DFT results

When the (11-20) surface of CsICl6 (space group R-3m) (20.0-Å-thick slab) is calculated with hybrid DFT (HSE06), the surface energy is 0.0 J/m2.

We ran DFT-PBEsol on neutral Ta_Zr in Ta2ZrN4 (space group Cmcm) (vs. pure elements, 42 atoms/cell) and found that its formation energy is 1.8 eV.

We ran HSE12s on the (10-10) surface of Au3Co2Hf3 (space group P-62m) (6.0-Å-thick slab) and found that its work function is 3.9 eV.

We ran MS-PBEl on the (11-20) surface of WRbCl6 (space group R-3m) (14.2-Å-thick slab) and found that its work function is 5.1 eV.

When Zn substituting for Cd (site 2 of 3) in ScCd3InO6 (space group R3m) (1 in 12) is calculated with hybrid DFT (HSE06), the substitution energy is -1.0 eV.

When Pd3Ti3Ge2Si (space group P-62m) is calculated with DFT (LDA) (remark: doubtful: it includes the strain energy of another functional's geometry), the formation energy is -0.8 eV/atom.

We ran DFT (r2SCAN) on Zr_Ta in Sn4TaTi (space group I4/mcm) (site fraction 1/4) and found that its substitution energy is -0.6 eV.

When RhTeBr (space group P21/m) is calculated with r²SCAN+D3(BJ), the electron effective mass is 0.35 m_e.

In the lab, undoped SiO2 (α-quartz, P3121) shows a band gap of 8.9 eV. We ran hybrid DFT (HSE06) on vanadium at the Si position (site 2 of 2) in SiO2 (space group C2/c) (site fraction 1/18) and found that its calculated widest gap near the Fermi level is 2.994 eV, its calculated gap between filled and empty levels is 2.994 eV, its net spin moment of the cell is 1 μB and its largest spin moment on one atom is 0.786 μB.

When the (100) surface of MnSrSi (space group P4/nmm) (7.9-Å-thick slab) is calculated with DFT (r2SCAN) (remark: doubtful: it includes the strain energy of another functional's geometry), the surface energy is 1.2 J/m2.

We ran DFT (LDA) on neutral Ge_Y in YGe (space group C2/c) (supercell of 32 atoms, under germanium-rich conditions) (remark: doubtful: it includes the strain energy of another functional's geometry) and found that its formation energy is 1.2 eV.

When Nb2MgC (space group Cm) is calculated with r²SCAN+SOC, the calculated band gap is 0.0 eV.

When the (11-20) surface of Sn2PdPt3La2 (space group P3m1) (11.5-Å-thick slab) is calculated with AM05 (remark: doubtful: it includes the strain energy of another functional's geometry), the surface energy is 1.2 J/m2.

When a neutral W vacancy in Hf2Ta2WC5 (space group R-3m) (40-atom cell, from the pure elements) is calculated with hybrid DFT (HSE06) (remark: doubtful: it includes the strain energy of another functional's geometry), the formation energy is 1.9 eV.

When neutral Mn_Al in Al2Mn2YC (space group P4/mmm) (vs. pure elements, 24 atoms/cell) is calculated with PET-OMat-S (machine-learned potential), the formation energy is 1.3 eV.

When NiPt2CoFe4 (space group P4mm) is calculated with MACE-MPA-0 (machine-learned potential) (remark: without LO-TO splitting), the highest zone-center phonon is 237 cm-1.

We ran DFT (r2SCAN) on neutral V_Nb (site 1 of 2) in Ir2Nb5Ta (space group P-4m2) (supercell size: 32 atoms) and found that its density of states within about 0.4 eV of the Fermi level is 0.676 states/eV per atom.

When neutral V_In (next to 2 N) in Ga2In2N3As (space group Cm) (vs. pure elements, 32 atoms/cell) is calculated with DFT (r2SCAN), the formation energy is 0.6 eV.

When the (11-20) surface of CoTi3S6 (space group R-3) (5.7-Å-thick slab) is calculated with DFT (r2SCAN), the density of states within about 0.2 eV of the Fermi level is 0.550 states/eV per atom.

We ran DFT (r2SCAN) on Ti3VS8 (space group Immm) and found that its density is 3.250 g/cm³, its mean distance to the nearest neighbour is 2.351 Å, its lattice constant a is 6.804 Å, its lattice constant b is 8.225 Å, its lattice constant c is 8.237 Å and its mean distance from Ti to its 6 nearest neighbours is 2.409 Å.

When Sn (phase not stated) is measured, the work function is 4.42 eV (polycrystal, less well substantiated, contact potential difference). We ran DFT-PBEsol on the (11-20) surface of hcp Sn (space group P63/mmc) (10.1-Å-thick slab) and found that its work function is 4.0 eV.

We ran PET-OMAD-S (machine-learned potential) on CuAgLa2 (space group P4/mmm) and found that its formation energy is -0.3 eV/atom.

When the (110) surface of WPt3Ni (space group C2/c) (8.4 Å film) is calculated with HISS, the density of states within about 0.2 eV of the Fermi level is 0.597 states/eV per atom.

When Al2OsB2 (space group P4/mbm) is calculated with TASK, the calculated band gap is 0.0 eV.